Calculated properties

Crystal  System  Theory  Remark  IIR per cell (in-plane, x + y) [km/mol]
α-cristobalite SiO2(101) with 4.9 single silanols per nm²  band of the Si-O stretch of OH bonded to In and Si (mixed with the motion of the slab's own bonds; one mode per cell) at the reacting site before the step In-O-H* + HfCl4 → In-O-HfCl3* + HCl (earlier: InMe3 binds at O-H and loses Me as CH4, then H2O replaces the grafted group's Me with OH, releasing CH4 (twice)), 1.6 nm² cell  GGA-PBEsol  not checked against measurements; rough, from few k-points  370